- Si3N4 on Si(001), N atom (bonded to 1 H at 1.02 Å and 3 Si at 1.79 to 1.88 Å; bonded to the added H; 2.0 Å into the amorphous Si3N4 from the interface) at interstitial H (charge +1; 1.5 Å into the amorphous Si3N4 from the interface) in a stack: r2SCAN ΔSCF on HSE06 geometries (remark: atoms' shifts narrowly missed their lab check; one small model of the interface) ΔE_B(N 1s) relative to the same atom in the defect-free system 2.83 eV
- pristine α-Al2O3(0001), N atom (bonded to 2 C, and to Al of the surface) of intact adsorbed pyridine, at a coverage of 0.73/nm²: HSE06 ΔSCF on r2SCAN+rVV10 geometries (remark: not checked against measurements; less sure, as electrons probably drifted into a level that the hole pulls down) core-level N 1s binding-energy shift (relative to N bonded to 2 C in gaseous pyridine) 1.43 eV
- indium gallium zinc oxide (InGaZnO4) (P2/m), pair made of a silicon dopant on a gallium site and a nitrogen dopant on an oxygen site (SiGa–NO), Ga and Zn ordered in rows, charge +2, on the O site with 2 Ga at 1.90 Å and 2 Zn at 1.99 to 2.34 Å, atom: N with 1 O at 1.59 Å, 1 Si at 1.74 Å, 1 Ga at 2.01 Å and 1 Zn at 2.06 Å, part of the defect: HSE06 ΔSCF on r2SCAN geometries (remark: such values missed their lab check) N 1s core-level shift with respect to N_O in the -1 charge state 4.16 eV
- CoSi2(111) without adsorbates, its outer trilayer consisting of one Co plane between two Si planes, N atom (in C2CoNO3; bonded to O and Co) of reacted Co(CO)3(NO) (split into C2CoNO3 (on Co and Si) and CO (on Co)), at a coverage of 0.91/nm²: PBEsol ΔSCF on r2SCAN+rVV10 geometries (remark: not checked against measurements; other products may be lower) N 1s CLS with the bare substrate's work function added, vs. gaseous Co(CO)3(NO) (N site bonded to O and Co) -2.84 eV
- bare monoclinic ZrO2(-111), N atom (bonded to 2 H and C, and to Zr of the surface; donating an H bond to O) of intact adsorbed aniline, coverage 0.75 per nm²: r2SCAN ΔSCF on r2SCAN+rVV10 geometries (remark: not checked against measurements) N 1s binding energy minus that of N bonded to 2 H and C in gas-phase aniline 0.00 eV, initial-state part of the N 1s shift (relative to N bonded to 2 H and C in gaseous aniline) 1.42 eV, final-state (screening) part of the N 1s shift (relative to N bonded to 2 H and C in gaseous aniline) -1.42 eV
- beta-trisilicon tetranitride, silicon vacancy (VSi), charge -4, atom: N with 2 Si at 1.58 to 1.59 Å, 1.6 Å from the defect: r2SCAN ΔSCF (remark: such values missed their lab check) N 1s XPS chemical shift vs. the equivalent site in the defect-free crystal -4.71 eV, N 1s core-level shift with respect to the site-averaged pristine bulk value -5.01 eV, N 1s BE shift due to initial-state effects, relative to the same lattice site in the pristine bulk -4.60 eV, final-state contribution to the N 1s core-level shift relative to the same site in the perfect crystal -0.11 eV
- clean p(2×2)-reconstructed Si0.5Ge0.5(100) surface with asymmetric dimers, N atom (in C4H12NSi; bonded to 2 C and Si, and to Si of the surface) of reacted SiMe2(NMe2)2 (split into C4H12NSi (on Ge and Si) and C2H6N (on Si)), at a coverage of 0.82/nm²: PBEsol ΔSCF on r2SCAN+rVV10 geometries (remark: not checked against measurements; one random arrangement of the alloy; other products may be lower) N 1s CLS (ref.: N bonded to 2 C and 1 Si in BDMADMS gas) 1.34 eV
- bare (111)-oriented aluminum surface, N atom (bonded to 2 C and Hf, and to Al of the surface; one of 2 alike) of intact adsorbed Hf(NMe2)4, at a coverage of 0.91/nm²: r2SCAN ΔSCF on r2SCAN+rVV10 geometries (remark: not checked against measurements) N 1s CLS (reference: N bonded to 2 C and Hf in gaseous Hf(NMe2)4, adsorbate-free surface WF added) -0.14 eV, N 1s XPS binding energy shift due to initial-state effects, relative to N attached to 2 C and Hf in TDMAH vapor, with the surface's pre-adsorption work function added 1.80 eV, final-state (screening) part of the N 1s shift (relative to N bonded to 2 C and Hf in gaseous Hf(NMe2)4, after adding the adsorbate-free surface's work function) -1.94 eV
- Mo(110) with one threefold-site O atom per two top-layer Mo atoms (2×1 periodicity), N atom (bonded to 2 C and Zr, and to 2 Mo of the surface) of intact adsorbed Zr(NMe2)4, at a coverage of 0.89/nm²: r2SCAN ΔSCF on r2SCAN+rVV10 geometries (remark: not checked against measurements; partly dissociated, with a bond stretched by over 18%) N 1s binding energy shift relative to N bonded to 2 C and Zr in gas-phase Zr(NMe2)4, with the work function of the adsorbate-free surface added 0.71 eV, initial-state part of the N 1s shift (relative to N bonded to 2 C and Zr in gaseous Zr(NMe2)4, after adding the adsorbate-free surface's work function) 2.99 eV, final-state (screening) part of the N 1s shift (relative to N bonded to 2 C and Zr in gaseous Zr(NMe2)4, after adding the adsorbate-free surface's work function) -2.28 eV
- dried a-SiO2 slab with a free OH coverage of 1.4 nm⁻² and strained Si exposed at the surface, N atom (in C4H12NSi; bonded to 2 C and Si; accepting an H bond from O) of reacted SiH2(NEt2)2 (split into C4H12NSi (on O) and C4H10N (on Si)), at a coverage of 0.69/nm²: r2SCAN ΔSCF on r2SCAN+rVV10 geometries (remark: not checked against measurements; one small patch, and a learned potential made the glass; the surface is metastable, as it has a lower form; other products may be lower) core-level N 1s binding-energy shift (relative to N bonded to 2 C and Si in gaseous SiH2(NEt2)2) 0.64 eV, initial-state part of the N 1s shift (relative to N bonded to 2 C and Si in gaseous SiH2(NEt2)2) 1.29 eV, final-state (screening) part of the N 1s shift (relative to N bonded to 2 C and Si in gaseous SiH2(NEt2)2) -0.65 eV
- gallium mononitride (GaN), pair made of the hydrogen interstitial and the gallium vacancy (H_i–V_Ga), charge -2, atom: N with 3 Ga at 1.86 Å, 2.1 Å from the defect: HSE06 ΔSCF on r2SCAN geometries (remark: such values missed their lab check) N 1s core-level shift relative to the perfect crystal -2.16 eV
- clean NiAl(110) surface, N atom (bonded to 2 C and Si, and to Al of the surface) of intact adsorbed SiH2(NMe2)2, at a coverage of 1.08/nm²: r2SCAN ΔSCF on r2SCAN+rVV10 geometries (remark: not checked against measurements) core-level N 1s binding-energy shift (relative to N bonded to 2 C and Si in gaseous SiH2(NMe2)2, after adding the adsorbate-free surface's work function) 0.15 eV, initial-state part of the N 1s shift (relative to N bonded to 2 C and Si in gaseous SiH2(NMe2)2, after adding the adsorbate-free surface's work function) 2.61 eV, final-state (screening) part of the N 1s shift (relative to N bonded to 2 C and Si in gaseous SiH2(NMe2)2, after adding the adsorbate-free surface's work function) -2.46 eV
- bare (111)-oriented rhodium surface, N atom (bonded to 2 C and Ta; one of 2 alike) of intact adsorbed Ta(NMe2)5, at a coverage of 1.01/nm²: RPBE ΔSCF on r2SCAN+rVV10 geometries (remark: not checked against measurements; at best metastable, as a reacted form is lower; the hole is probably overscreened in this small cell; a charge-transfer final state, so the main line may lie higher) core-level N 1s binding-energy shift (relative to N bonded to 2 C and Ta in gaseous Ta(NMe2)5, 1.44, 1.45 and 2.03 Å from its heavy neighbours, after adding the adsorbate-free surface's work function) 0.13 eV
- hydroxylated (001) face of monoclinic-phase HfO2 bearing 7.6 bridging OH groups per square nanometer, N atom (in C6H18N3Sn; bonded to 2 C and Sn; one of 2 alike) of the adsorbed product of the step O-H* + Sn(NMe2)4 → O-Sn(NMe2)3* + HNMe2, at a coverage of 0.95/nm²: r2SCAN ΔSCF on r2SCAN+rVV10 geometries (remark: not checked against measurements; the product may have lower forms) N 1s BE shift vs. N bonded to 2 C and Sn in Sn(NMe2)4(g) -0.98 eV, initial-state N 1s CLS (ref.: N bonded to 2 C and Sn in gas-phase Sn(NMe2)4) -0.14 eV, final-state (screening) part of the N 1s shift (relative to N bonded to 2 C and Sn in gaseous Sn(NMe2)4) -0.84 eV
- elemental silicon (Si), pair made of sulfur on a lattice site and nitrogen on a lattice site (SSi–NSi), charge +1, atom: N with 3 Si at 1.83 to 1.84 Å, part of the defect: r2SCAN ΔSCF (remark: such values missed their lab check; one k-point can split like atoms by about 0.3 eV) N 1s core-level shift with respect to N_Si in the -1 charge state 0.81 eV, initial-state contribution to the N 1s core-level shift relative to substitutional N on the Si site in charge state -1 0.65 eV, final-state contribution to the N 1s core-level shift relative to N on the Si site in charge state -1 0.16 eV
- bare (0001)-oriented ruthenium surface, N atom (bonded to 2 H and C, and to Ru of the surface) of intact adsorbed aniline, at a coverage of 0.99/nm²: PBEsol ΔSCF on r2SCAN+rVV10 geometries (remark: not checked against measurements) core-level N 1s binding-energy shift (relative to N bonded to 2 H and C in gaseous aniline, after adding the adsorbate-free surface's work function) 0.39 eV